Compound, Space group, Method, Average volume per atom [Å³ per atom]
AlBrI2, "P-1, No. 2", HSE06+D3, 43.1